Calculated properties

PET-OMat-S (machine-learned potential) run on PtKH₃ (P6₃/mmc), using the KPdH₃ cell parameters finished: elastic constant C44 = 3.05 GPa, Poisson's ratio (Hill average) = 0.310
PET-OMat-S (machine-learned potential) run on GaCr₂Ta (P4/mmm) finished: elastic constant C44 = 108.4 GPa, Poisson's ratio (Hill average) = 0.256, longitudinal speed of sound in a polycrystal = 4.982 km/s, transverse speed of sound in a polycrystal = 2.855 km/s, elastic Debye temperature = 389.2 K
MACE-MPA-0 (machine-learned potential) run on Ti6RuGa2 (P-62m) finished: elastic constant C44 = 60.05 GPa, Poisson's ratio (Hill average) = 0.341, longitudinal speed of sound in a polycrystal = 5.353 km/s, transverse speed of sound in a polycrystal = 2.630 km/s, elastic Debye temperature = 347.6 K
MACE-MPA-0 (machine-learned potential) run on H₄SnNI₃ (R3) finished: elastic constant C44 = 3.84 GPa, Poisson's ratio (Hill average) = 0.319, longitudinal speed of sound in a polycrystal = 2.079 km/s, transverse speed of sound in a polycrystal = 1.072 km/s, elastic Debye temperature = 117.2 K